DFT results

When Lu2CuS4 (I4/mmm, No. 139) is calculated with DFT (PBEsol), the ρ_calc is 6.847 g/cm3, the ⟨dNN⟩ is 2.396 Å, the lattice parameter a is 4.300 Å, the cell length c is 14.21 Å and the average nearest-neighbor distance at the 9-coordinate Lu site is 2.950 Å.